Y2Rh3Si (R-3m, No. 166) by PBEsol -> density of states within about 0.4 eV of the Fermi level 0.508 states/eV per atom
B11 TiAg (P4/nmm), V substituting for Ti, 1 in 16 by HSE06 -> density of states within about 0.4 eV of the Fermi level 0.384 states/eV per atom